Calculated properties

densified a-SiO2, one Cl2 molecule by PBE0-D3(BJ) on r²SCAN+rVV10 geometries (remark: not checked against measurements; the glass is a bond-switching model; for the intact gas, which may also react with the glass; in some cells a lower path may be missing) → barrier to permeation (highest point of the easiest path through the glass, relative to the free gas, median over 5 cells) 3.30 eV, barrier to diffusion (highest point of the easiest path through the glass, relative to the lowest site, median over 5 cells) 2.98 eV
porous OSG (SiCOH) network of composition Si27C18O45H54 with three Si atoms for every two methyl groups, one Ne atom, closest guest–host pair Ne···H at 2.71 Å, in one cell's bottleneck centred 2.69 Å from the nearest atom of the glass without the guest by PBE0-D3(BJ) on r²SCAN+rVV10 geometries (remark: not checked against measurements; the glass is a bond-switching model; a lower path may be missing; the top is approximate, as no saddle converged) → barrier to permeation (highest point of the easiest path through the glass, relative to the free gas) -0.04 eV, barrier to diffusion (highest point of the easiest path through the glass, relative to the lowest site) 0.03 eV